First-principles data

Q: What does r2SCAN give for In<sub>2</sub>Sc<sub>3</sub>KSe<sub>6</sub> in Cmcm, no. 63?
A: The magnetic moment is 0.00 μ_B/atom.

Q: What does r2SCAN give for Sn<sub>5</sub>Ta<sub>6</sub>Ti<sub>12</sub>C<sub>12</sub>Sb<sub>4</sub> in P-62m, no. 189?
A: The magnetic moment is 0.00 μ_B/atom.

Task: estimate the r2SCAN result for PtBa<sub>2</sub>O<sub>2</sub> in I4/mmm, no. 139.
Answer: magnetic moment 0.00 μ_B/atom

Q: What does r²SCAN+D4 give for 1T-tantalum(IV) selenide in P-3m1, no. 164?
A: The magnetic moment is 0.00 μ_B/atom.

Q: What does HSE06 give for VHfO<sub>3</sub> in R-3, no. 148?
A: The magnetic moment is 0.00 μ_B/atom.

Task: estimate the r2SCAN result for MnYSi in P4/nmm, no. 129.
Answer: magnetic moment 0.00 μ_B/atom

Q: What does r2SCAN give for YGeTe in P4/nmm, no. 129?
A: The magnetic moment is 0.00 μ_B/atom.

Task: estimate the r2SCAN result for WIrSi in Pnma.
Answer: magnetic moment 0.00 μ_B/atom